DFT results

formula; space group; system; functional; remark; ionization energy [eV]
orthorhombic BiSbSe3(100) surface; Pnma; 11.6 Å thick layer; PW91; -; 5.38
orthorhombic zirconium dioxide(100) surface; Pca21; 10.5 Å thick layer; PBE0@PBE; -; 8.92
ScInO3; R-3; (0001) surface, 14.2 Å film; HSE06; -; 7.13
hexagonal lithium zinc antimonide(10-10) surface; P63mc; 11.6 Å thick layer; SCAN; -; 4.33
Sn2HfS4Se2; -; neutral point defect Va(Se) (next to 3 Sn) in a sheet, supercell size: 27 atoms; PBE; doubtful; 5.90
GeSi4C; P3m1; (11-20) surface, 3.6 Å film; r²SCAN; -; 5.12
InAlSe3; R3c; (11-20) surface, 10.0 Å film; PW91; -; 5.73
HfTiS4; P2/m; sheet, 3 layers; PBE+D3(BJ); -; 6.00
SiO2; -; (10-10) film, about 7 Å thick, with S for the outermost O; HSE06@PBE; -; 7.41
molybdenum diselenide; -; ultrathin sheet, +0.5% in-plane biaxial strain; PBEsol; -; 5.38
orthorhombic SiGe(100) surface; Pnma; H-capped slab of thickness 19.6 Å; PBE; -; 4.29
trigonal HfSSe; P3m1; ultrathin sheet, 5-layer stack; LDA; doubtful; 5.78
monoclinic Sn2AsPCl2; Pm; ultrathin sheet, 1 monolayer; HSE06+D3(BJ)-ATM; doubtful; 6.25
Al3In2GaSe6; -; sheet; PBEsol; doubtful; 5.81
InSc2N3; -; (001) surface slab, around 10 Å thick, {110} surface in the parent cubic setting; HSE06; -; 4.19
trigonal GaAl5N6(10-10) surface; P31m; 4.7 Å thick layer; r²SCAN; -; 5.54